With HSE06+rVV10 on r²SCAN+rVV10 geometries, we obtain for one Ru atom on a free-standing pristine PtSe$_{2}$ monolayer with the octahedral 1T structure (where it lands, in a periodic sheet of 48 atoms) an energy of the highest occupied state referenced to the atom-side vacuum level of -5.31 eV and a lowest unoccupied eigenvalue aligned to the electrostatic vacuum potential on the atom's side of -4.36 eV.
Calculations on a C atom (bonded to 3 H and N; one of 4 alike) of intact adsorbed Zr(NEtMe)4 on bare (0001) surface of α-Al$_{2}$O$_{3}$ (coverage 0.73 per nm²) with PBEsol ΔSCF on r²SCAN+rVV10 geometries (remark: not checked against measurements) yield a ΔE$_{B}$(C 1s) relative to C bound to 3 H and N in TEMAZr vapor of -0.23 eV.
With r²SCAN+rVV10//rev-vdW-DF2, we obtain for the reaction TaI* → Ta* + I* on N-terminated ε-TaN(10-11) (remark: the same calculation in rev-vdW-DF2 missed its lab check) a reaction barrier measured from the adsorbed reactant of 0.42 eV.
Calculations on the reaction Si-CH3 + HBr → Si-Br + CH4 of one molecule with one Si-CH3 bond in amorphous Si$_{36}$N$_{22}$C$_{28}$H$_{54}$ (SiCN:H, [H] = 39 at.%) (lowest found in a search over such bonds) with rev-vdW-DF2 on r²SCAN+rVV10 geometries (remark: barely checked against measurements; the glass is a bond-switching model; probably about 0.2 eV too low, to judge by coupled cluster on molecules; a higher saddle may lie on the way) yield a barrier height ΔE‡ relative to the infinitely separated molecule and glass of 0.43 eV.
With r²SCAN+rVV10 on rescaled r²SCAN geometries, we obtain for interstitial S in copper dialuminide [I4/mcm] (under 1 bar of S2, if no compound forms) (remark: not checked against measurements; beyond the dilute limit, so only a formal value) a log10 of the equilibrium concentration of dissolved S in atoms per host atom at 100 °C of -1.2.
With LDA, we obtain for neodymium-doped wurtzite GaN (8.33% of cation sites) (stress-free, one quasi-random Ga44Nd4N48 cell) (remark: the same calculation in r2SCAN+rVV10 missed its lab check) an ε$_{∞}$ perpendicular to c of 6.09 and an extraordinary component of the high-frequency dielectric tensor, E ∥ c of 6.23.
With LDA, we obtain for tetragonal P42/nmc ZrO$_{2}$ with Sc and V substituting 6.25% and 6.25% of the cations, respectively (stress-free, one quasi-random Zr28Sc2V2O64 cell) (remark: not checked against measurements; the cell is held, and may deform if free) an average high-frequency dielectric constant ε$_{∞}$ of 5.68.
Calculations on the reaction N-H* + Ru(dmpd)2 → N-Ru(dmpd)* + Hdmpd (Ru(dmpd)2 = bis(2,4-dimethylpentadienyl)ruthenium) at a full inhibitor layer of acetic acid (bound by AcOH + NH2* → C2H3O2* + NH3; 4.3 per nm²) on amorphous Si3N4 with 4.3 NH2 and 4.3 NH per nm² (1.16 nm² cell) with optB88-vdW//r²SCAN+rVV10 (remark: not checked against measurements; a higher saddle may lie on the way; a spectator ligand has slipped on or left its metal; its edge-sharing tetrahedra may be unusually reactive; one patch of a glass that a learned potential made; the slab has a lower form) yield an apparent barrier (transition state vs. separated reactants) of 2.44 eV, an activation energy from the adsorbed state of 3.46 eV and a shift of the transition-state energy by the inhibitor, inhibited less uninhibited surface, each at its best site of 2.38 eV.
With r²SCAN+rVV10, we obtain for a gain peak (mostly the symmetric Si-H stretch of SiH2 bonded to Cl and Si) in the infrared difference spectrum (after less before, reacting groups only, field normal to the surface, 20 cm-1 line width) of the step SiH2Cl2(g) → SiH2Cl* + Cl* (at two bonded surface atoms (bare Si and bare Si)) on otherwise hydrogen-covered silicon (110) face (1.3 nm² cell) (remark: the product may have lower forms) a ν̃_harm of 2224 cm⁻¹.
Calculations on Al on Ga's site next to interstitial H in wurtzite GaN [P63mc] (charge -1, Cs symmetry, local vibrational mode: the highest of 6) with RPBE at r²SCAN's lattice yield a ν$_{harm}$ of 1515 cm⁻¹.
Calculations on tetragonal (P42/nmc) ZrO2 with Gd on 12.5% of the cation sites, Ce on 6.25% of the cation sites and compensating vacancies on 3.12% of the O sites (stress-free, one quasi-random Zr26Gd4Ce2O62 cell) with HSE06 (remark: not checked against measurements; the tetragonal cell is distorted, and is tetragonal only on average; 4f levels left out) yield a calculated band-gap energy (counting any defect levels) of 3.8 eV.
With ωB97M-V//r²SCAN+rVV10, we obtain for an inhibitor layer of trimethoxy(phenyl)silane (bound by SiPh(OMe)3 + H* → SiC8H11O2* + CH4O) on a-HfO$_{2}$ (6.7 OH/nm²) (1.19 nm² cell) (remark: r2SCAN+rVV10 missed its lab check on layers' densities and losses; one patch of a glass that a learned potential made; sensitive to the site) a saturation density of molecules, until sites are exhausted or further molecules bind over 1.1 eV more weakly than the first of 2.5 molecules per nm².